{"formula": "sinoite (Si2N2O)", "case": "point defect P_Si, net spin 0 μB at charge +1 and 1 μB at charge 0", "xc": "HSE06 hybrid DFT", "remark": "one charge is never the lowest (negative U)", "transition level above valence band (+1/0) [eV]": 5.39, "transition level below conduction band (+1/0) [eV]": 1.21}
{"formula": "aminated m-HfO2(001) with 3.8 bridging NH2/nm² and 3.8 bridging OH/nm²", "case": "surface Hf atom (bonded to 6 O, and to O of the adsorbate; 1.6 Å below the adsorbate-free surface's top heavy atom) beside reacted CO2 (turned into CH2NO2 (with NH2 from the slab, on Hf)), coverage 0.95 per nm²", "xc": "r²SCAN ΔSCF on r²SCAN+rVV10 geometries", "remark": "its lab check passed, but had no case like this; the surface is metastable, as it has a lower form; its calibration, in a metal, may not carry over; other products may be lower; less sure for a transition metal in a compound", "core-level Hf 4f7/2 binding energy (from the vacuum level of the adsorbate-free surface, calibrated to one measured line) [eV]": 21.08}